Computed values

amorphous Si3N4, one Kr atom, at one cell's bottleneck, in a ring of 5 Si and 5 N atoms, centred 1.68 Å from the nearest atom of the undisturbed glass, closest contact Kr to Si 2.39 Å by r²SCAN on r²SCAN+rVV10 geometries (remark: not checked against measurements; a learned potential made the glass; bonds of the glass change; a lower path may be missing) => overall permeation barrier along the optimal minimum-energy path (MEP) through the glass, referenced to the isolated gas species 9.20 eV, energy barrier for diffusion along the easiest path through the glass (highest point minus lowest-energy site) 7.12 eV
low-k organosilicate glass (SiCOH) with a 2:3 CH3:Si ratio (Si27C18O45H54 supercell), one CH4 molecule, bottleneck geometry for a single cell: centre to nearest atom of the empty glass 1.4 Å, shortest guest–glass separation H···H 2.01 Å by r²SCAN+rVV10 (remark: not checked against measurements; the glass is a bond-switching model; what the saddle joins is unconfirmed; the barrier is only a lower bound for its path; one of the path's saddles is unconfirmed, so the barrier may be too low; a lower path may be missing) => overall permeation barrier along the optimal minimum-energy path (MEP) through the glass, referenced to the isolated gas species 0.39 eV, energy barrier for diffusion along the easiest path through the glass (highest point minus lowest-energy site) 0.65 eV, ZPE-corrected minus uncorrected permeation barrier 0.08 eV
a-Al2SiO5, one H2O molecule, diffusion bottleneck of a single cell, in an Al3Si4O7 ring, centered 1.45 Å from the closest atom of the guest-free glass, closest contact d(H–O) = 1.71 Å by r²SCAN+rVV10 (remark: not checked against measurements; a learned potential made the glass; for the intact gas, which may also react with the glass) => overall permeation barrier along the optimal minimum-energy path (MEP) through the glass, referenced to the isolated gas species 1.04 eV, energy barrier for diffusion along the easiest path through the glass (highest point minus lowest-energy site) 2.09 eV, ZPE-corrected minus uncorrected permeation barrier 0.14 eV
amorphous SiO2, one He atom, at one cell's bottleneck, in a ring of 9 Si and 9 O atoms, centred 2.24 Å from the nearest atom of the undisturbed glass, closest contact He to O 2.34 Å by r²SCAN+rVV10 (remark: not checked against measurements; a learned potential made the glass) => overall permeation barrier along the optimal minimum-energy path (MEP) through the glass, referenced to the isolated gas species 0.19 eV, energy barrier for diffusion along the easiest path through the glass (highest point minus lowest-energy site) 0.23 eV, ZPE-corrected minus uncorrected permeation barrier 0.04 eV
amorphous SiOC (9 at.% C, no H, modeled as Si42C10O64), one CO molecule by r²SCAN on r²SCAN+rVV10 geometries (remark: not checked against measurements; the glass is a bond-switching model; for the intact gas, which may also react with the glass) => energy barrier for permeation from the gas phase to the highest saddle point on the most favourable path through the glass, median across 5 simulation cells 0.73 eV, diffusion energy barrier ΔE_diff (top of the easiest pathway through the glass, with the lowest-energy site as zero), median value for 5 cells 0.85 eV
hydrogenated amorphous silicon-carbon alloy (a-SiC:H) with 42 at.% H (model composition Si40C44H60), one H2 molecule by rev-vdW-DF2 on r²SCAN+rVV10 geometries (remark: not checked against measurements; the glass is a bond-switching model) => energy barrier for permeation from the gas phase to the highest saddle point on the most favourable path through the glass, median across 5 simulation cells 0.82 eV, diffusion energy barrier ΔE_diff (top of the easiest pathway through the glass, with the lowest-energy site as zero), median value for 5 cells 0.90 eV
a-C:H with a hydrogen content of 36 at.% (simulation cell C96H54), one He atom by r²SCAN+rVV10 (remark: not checked against measurements; the glass is a bond-switching model) => energy barrier for permeation from the gas phase to the highest saddle point on the most favourable path through the glass, median across 5 simulation cells 0.47 eV, median ZPE-corrected permeation barrier over 5 cells, from the free gas to the highest point of the easiest path through the amorphous network 0.52 eV, diffusion energy barrier ΔE_diff (top of the easiest pathway through the glass, with the lowest-energy site as zero), median value for 5 cells 0.50 eV, ZPE-corrected diffusion barrier (highest point on the lowest-barrier path through the glass, relative to the most stable site, median of 5 cells) 0.53 eV
borosilicate glass (Si30B8O72 model, Si:B = 15:4), one Ar atom, diffusion bottleneck of a single cell, in an Si7B1O8 ring, centered 1.94 Å from the closest atom of the guest-free glass, closest contact d(Ar–O) = 2.65 Å by r²SCAN+rVV10 (remark: not checked against measurements; the glass is a bond-switching model) => overall permeation barrier along the optimal minimum-energy path (MEP) through the glass, referenced to the isolated gas species 1.31 eV, energy barrier for diffusion along the easiest path through the glass (highest point minus lowest-energy site) 1.60 eV, ZPE-corrected minus uncorrected permeation barrier 0.03 eV